{"formula": "Bi5Ru2O12", "sg": "C2/m, monoclinic", "case": "neutral O-site vacancy, O-rich chemical potentials, position 8j, (x, y, z) = (0.15, 0.25, 0.08)", "xc": "r2SCAN", "formation energy [eV]": 1.97}
{"formula": "ZnBeGe2N4", "sg": "I-4, tetragonal", "case": "Li-for-Zn substitution", "xc": "r2SCAN with HSE06 band edges", "remark": "further charges may be stable", "emission FWHM at 300 K for electron capture in charge state 0 [eV]": 0.50}